Crystal & Space group & Method & Result \\
\hline
IrCoZr2Sb2 & Pm, no. 6 & r²SCAN & elastic constant C46 -5.7 GPa \\
MgHgSe2 & Pna21 & r2SCAN+rVV10 & volume per atom 27.5 Å³ per atom \\
FeK2Br4 & P-1, no. 2 & r2SCAN+U+rVV10 & hole effective mass at 2° from the b axis 18 m_e \\
Ta6FeSn2 & P-62m & r²SCAN & calculated VBM–CBM gap 0.00 eV \\
Zn4RbAsP2 & P4/mmm, no. 123 & r²SCAN & mean atoms-in-molecules (AIM) charge on Rb 0.81 e; mean atoms-in-molecules (AIM) charge on Zn 0.62 e; mean atoms-in-molecules (AIM) charge on As -1.09 e; mean atoms-in-molecules (AIM) charge on P -1.10 e \\
Ir2Cu2Ca5O12 & P1, no. 1 & r2SCAN+U & E_above_hull 86 meV atom⁻¹; crystal density 5.59 g/cc; formation energy per atom including spin-orbit coupling -2.049 eV per atom \\
Y11Pd4Zn9 & Cmmm & r²SCAN & volume per atom 21.9 Å³ per atom \\
LaSn4 & Imma & r²SCAN & N(EF) including spin-orbit coupling 0.41 per eV per atom \\